Simulation summary

theta-Al2O3 (space group C2/m), F on O's site next to F on O's site, in its lowest form at each charge by DFT (r2SCAN) (remark: not checked against measurements) -> charge-state -1 relaxation volume, Fermi level pinned to the valence band edge 9.1 Å^3, V<sub>rel</sub> (q = -1, E<sub>F</sub> = CBM) 1.9 Å^3